DFT results

monoclinic Ag-Cu-Sn compound Ag<sub>3</sub>Cu<sub>3</sub>Sn<sub>2</sub> (space group Pm, No. 6), (001) in-plane biaxial strain of -0.75%; GGA-PBEsol; cell length a: 4.803 angstrom; length of lattice vector b: 4.406 angstrom; lattice parameter c: 6.075 angstrom; ρ: 9.710 g/cc; average nearest-neighbor distance: 2.676 angstrom; shortest bond length from Sn to its first coordination sphere: 2.671 angstrom
LaAlPb (space group I41md); GGA-PBEsol; formation energy per atom: -0.4 eV atom⁻¹